Calculated properties

Crystal, Space group, Case, Theory, Remark, Result
C, Fd-3m, "Co on C's site, charge -1, spin 1, about C3v symmetry, nucleus: C with 4 C at 1.51 to 1.55 Å, 2.6 Å from the atom with the most spin, mean of 3 alike", r2SCAN on HSE06 geometries, -, net spin on the atom (in its Voronoi cell) 0.013 electrons
"capacitor at V = 0 (film: wurtzite Al0.86B0.14N (0001), both electrodes: VN (111) with N termination)", -, "8 cation planes thick, ordered alloy with zigzag chains of the rarer cation, rock-salt VN strained to fit the film, single domain", PBEsol with a finer k-mesh on r2SCAN+rVV10 geometries, the same calculation in r2SCAN+rVV10 missed its lab check; an electrode reconstructed; an interface reacted; sensitive to spin; includes any change in the interface's bonding, change in the electron barrier on polarization switching (pointing away from the electrode minus toward it) 0.19 eV